* PuNi3-type ThFe3 [R-3m], Hf-for-Th substitution (Hf_Th) (16-fold site), 11.1% Hf doping: r2SCAN lattice parameter a 5.169 Å, c-axis lattice parameter 25.07 Å, avg. dopant–NN distance (16 neighbors) 3.064 Å, relative change in mean atomic volume -1.639 %
* RuNi [P4/mmm], (110) slab, film 5.4 angstroms in thickness: r2SCAN surface energy σ 2.80 J/m2